Computed values

scalar-relativistic r²SCAN gives an isolated pair of neutral Y and Os atoms (lowest electronic state found, the interaction energy over the bare nuclei's repulsion) (remark: not checked against measurements) a Coulomb screening factor for atoms 0.35 Å apart of 0.0820, a Coulomb screening factor for atoms 0.4 Å apart of 0.0644, a Coulomb screening factor for atoms 0.45 Å apart of 0.0509, a Coulomb screening factor for atoms 0.5 Å apart of 0.0400, a Coulomb screening factor for atoms 0.6 Å apart of 0.0254 and a Coulomb screening factor for atoms 0.7 Å apart of 0.0170.
scalar-relativistic r²SCAN predicts that a single gas-phase pair of neutral V and As atoms (state: lowest found, ratio: interaction energy / unscreened nuclear repulsion energy) (remark: not checked against measurements) has a Coulomb screening factor for atoms 0.25 Å apart of 0.186, a Coulomb screening factor for atoms 0.3 Å apart of 0.145, a Coulomb screening factor for atoms 0.35 Å apart of 0.117, a Coulomb screening factor for atoms 0.4 Å apart of 0.0937, a Coulomb screening factor for atoms 0.45 Å apart of 0.0732 and a Coulomb screening factor for atoms 0.5 Å apart of 0.0579.